Calculated properties

orthorhombic TiBi2O5 in Cmc21 by r²SCAN => V/N 15.5 A^3/atom
orthorhombic RhNbSi in Pnma by r²SCAN, for the best-conducting or the mean polarisation (remark: above a zero of ε1 at 0.17 eV that is too damped to count) => energy of the lowest-lying plasmon mode for the most conducting or the mean polarization 21.96 eV
α′-CaB2H8 in I-42d by r²SCAN => heat of formation -0.38 eV/atom
monoclinic Ti17O24S10 in C2 by r²SCAN => optical permittivity ε_opt 7.43, wavenumber of the softest optical phonon 24 1/cm, highest zone-centre vibrational frequency including the LO shift 1030 1/cm, largest principal component of the Born dynamical charge on titanium 8.98 e, highest principal index of refraction 3.04
hexagonal Al3ScB8 in P6/mmm by r²SCAN, from the optical spectrum => ωp,intra 6.07 eV
SrCaGaSbO6 in R3 by r²SCAN => DOS effective mass of electrons mde 0.39 m0, minimum directional electron effective mass 0.33 m0, largest principal value of the conduction-band effective mass tensor 0.42 m0, energy separation to the next conduction band at the CBM 3.70 eV, DOS effective mass md* for holes 4.61 m0, smallest principal effective mass of holes 1.78 m0
α-SnSe in Pnma by DD-RSH-CAM with spin-orbit coupling => calculated energy by which the lowest direct gap exceeds the band gap with the DD-RSH-CAM functional 0.24 eV
PbTaSeS in P3m1 by r²SCAN => magnetic moment 0.00 μB/atom